Compound & Symmetry & Theory & Refractive index & Birefringence \\
\hline
orthorhombic KO₁₀P₃Th & P2₁2₁2₁ & r2SCAN, of the electrons alone, at long wavelengths & 1.654 & 0.013 \\
orthorhombic CaLu₂O₄ & Pnma & r2SCAN, of the electrons alone, at long wavelengths & 2.001 & 0.061 \\
rhombohedral B₂KNaO₄ & R32 & r2SCAN, of the electrons alone, at long wavelengths & 1.530 & 0.105 \\
O3-NaScO2 & R-3m & r2SCAN, of the electrons alone, at long wavelengths & 1.886 & 0.251 \\
monoclinic AsRhSb & P2₁/c & r2SCAN, of the electrons alone, at long wavelengths & 5.094 & 0.551 \\
PbDy2Si2S8 & C2/c & r2SCAN, of the electrons alone, at long wavelengths & 2.459 & 0.099 \\
tetragonal Ca₂F₁₈Pb₇ & P4₂/mnm & PBEsol, of the electrons alone, at long wavelengths & 1.787 & 0.000 \\
NaLi(NO3)2 & P21/c & r2SCAN, of the electrons alone, at long wavelengths & 1.538 & 0.239 \\
tetragonal O₇Rb₂Sb₂Sr & I4/mmm & r2SCAN, of the electrons alone, at long wavelengths & 1.920 & 0.093 \\
LiCaN & P4/nmm & r2SCAN, of the electrons alone, at long wavelengths & 2.389 & 0.000 \\
orthorhombic ClLiMgS & Pmn2₁ & r2SCAN, of the electrons alone, at long wavelengths & 1.741 & 0.057 \\
NaTaO3 & R3m & r2SCAN, of the electrons alone, at long wavelengths & 2.129 & 0.020 \\
Li3TlCl6 & C2/m & r2SCAN, of the electrons alone, at long wavelengths & 1.832 & 0.118 \\
monoclinic C₂CdN₂S₂ & P2₁/c & r2SCAN, of the electrons alone, at long wavelengths & 1.938 & 0.589 \\
trigonal Al₂K₂O₇Sb₂ & P3̄m1 & r2SCAN, of the electrons alone, at long wavelengths & 1.734 & 0.106 \\
orthorhombic N₃NaZr₂ & Immm & r2SCAN, of the electrons alone, at long wavelengths & 2.965 & 0.385 \\